Task: estimate the PBE result for HfMoO5 (space group Pm) (-3% uniaxial strain along [100]).
Answer: harmonic mean of the directional hole effective masses 2.176 m_e, strain energy per atom 5.419 meV/atom and applied uniaxial stress (σ > 0 for tension) -4.074 GPa

Task: estimate the SevenNet-0 (machine-learned potential) result for SnHfSr2O6 (space group P4/mmm, #123).
Answer: mean atomic volume 14.1 Å3/atom